Task: estimate the r2SCAN result for the In5MgLa(111) surface (space group P4/mmm, No. 123).
Answer: vacuum work function 3.6 eV